Computed values

DFT (r2SCAN) gives a neutral Zr vacancy defect (3-fold site) in trigonal Zr$_{4}$Sb$_{2}$AsP [P$\bar{3}$m1, no. 164] (32-atom simulation cell) an average outward breathing displacement of the defect's nearest neighbours of -0.018 angstrom and a maximum displacement of a host atom from its unrelaxed position of 0.065 angstrom.

hybrid DFT (HSE06) predicts that neutral antisite S on the Se sublattice (site 3 of 3) in tetragonal Pb$_{6}$SSe$_{3}$Te$_{2}$ [P4mm, no. 99] (24-atom simulation cell) has an average outward breathing displacement of the defect's nearest neighbours of -0.016 angstrom and a maximum displacement of a host atom from its unrelaxed position of 0.086 angstrom.

DFT (r2SCAN) gives a neutral Ti vacancy defect (site 3 of 3) in trigonal ZrTi$_{2}$N$_{3}$ [P$\bar{3}$m1, no. 164] (48-atom simulation cell) an average outward breathing displacement of the defect's nearest neighbours of 0.104 angstrom and a maximum displacement of a host atom from its unrelaxed position of 0.104 angstrom.

DFT (r2SCAN) gives neutral antisite P on the Sb sublattice in rhombohedral Al$_{7}$P$_{6}$Sb [R3, no. 146] (56-atom simulation cell) an average outward breathing displacement of the defect's nearest neighbours of -0.200 angstrom and a maximum displacement of a host atom from its unrelaxed position of 0.203 angstrom.

DFT (r2SCAN) predicts that neutral antisite Ni on the Ru sublattice in rhombohedral Sc$_{2}$Ru$_{3}$Ni [R$\bar{3}$m, no. 166] (24-atom simulation cell) has an average outward breathing displacement of the defect's nearest neighbours of -0.024 angstrom and a maximum displacement of a host atom from its unrelaxed position of 0.040 angstrom.

DFT (r2SCAN) gives neutral antisite Si on the Te sublattice (next to 2 Cu and 2 Si) in monoclinic Cu$_{2}$SiTe$_{3}$ [Cm, no. 8] (30-atom simulation cell) an average outward breathing displacement of the defect's nearest neighbours of -0.249 angstrom and a maximum displacement of a host atom from its unrelaxed position of 0.262 angstrom.

DFT (r2SCAN) gives a neutral Ru vacancy defect in tetragonal SrRuSi$_{3}$ [I4mm, no. 107] (25-atom simulation cell) an average outward breathing displacement of the defect's nearest neighbours of 0.179 angstrom and a maximum displacement of a host atom from its unrelaxed position of 0.466 angstrom.

DFT (r2SCAN) predicts that a neutral Te vacancy defect (8-fold site) in orthorhombic SrTe$_{2}$ [Pnma, no. 62] (24-atom simulation cell) has an average outward breathing displacement of the defect's nearest neighbours of 0.012 angstrom and a maximum displacement of a host atom from its unrelaxed position of 0.553 angstrom.

DFT (r2SCAN) predicts that a neutral Ba vacancy defect (site 1 of 2) in trigonal Ba$_{3}$ScTi$_{2}$O$_{9}$ [P$\bar{3}$m1, no. 164] (30-atom simulation cell) has an average outward breathing displacement of the defect's nearest neighbours of 0.011 angstrom and a maximum displacement of a host atom from its unrelaxed position of 0.141 angstrom.

DFT (r2SCAN) gives a neutral vanadium vacancy defect (site 1 of 2) in monoclinic V$_{3}$Mo$_{5}$N$_{8}$ [P2/m, no. 10] (32-atom simulation cell) an average outward breathing displacement of the defect's nearest neighbours of 0.050 angstrom and a maximum displacement of a host atom from its unrelaxed position of 0.065 angstrom.

DFT (r2SCAN) gives neutral antisite Fe on the Mg sublattice in orthorhombic Mg$_{2}$FeO$_{4}$ [Fddd, no. 70] (28-atom simulation cell) an average outward breathing displacement of the defect's nearest neighbours of -0.182 angstrom and a maximum displacement of a host atom from its unrelaxed position of 0.196 angstrom.

r²SCAN+D3(BJ) gives a neutral Ti-on-Pt antisite in TiPtS4 [P-3m1] (36-atom cell) an average outward breathing displacement of the defect's nearest neighbours of 0.060 angstrom and a maximum displacement of a host atom from its unrelaxed position of 0.165 angstrom.

DFT (r2SCAN) predicts that neutral antisite Co on the Mo sublattice in cubic TiVMoCo [F$\bar{4}$3m, no. 216] (32-atom simulation cell) has an average outward breathing displacement of the defect's nearest neighbours of -0.021 angstrom and a maximum displacement of a host atom from its unrelaxed position of 0.038 angstrom.

DFT (PBEsol) gives a neutral Mn monovacancy in NiMnCaP₂ [I-4m2, no. 119] (25 atoms/cell) an average outward breathing displacement of the defect's nearest neighbours of -0.013 angstrom and a maximum displacement of a host atom from its unrelaxed position of 0.051 angstrom.

DFT (r2SCAN) gives a neutral Ir vacancy defect in tetragonal RuIrCu$_{2}$Al$_{8}$ [P422, no. 89] (48-atom simulation cell) an average outward breathing displacement of the defect's nearest neighbours of -0.039 angstrom and a maximum displacement of a host atom from its unrelaxed position of 0.271 angstrom.

DFT (r2SCAN) gives a neutral Ti vacancy (next to 4 Co, 6 Ti and 4 Zn) in Ti4CoZn3 [P4/mmm] (32-atom cell) an average outward breathing displacement of the defect's nearest neighbours of -0.122 angstrom and a maximum displacement of a host atom from its unrelaxed position of 1.333 angstrom.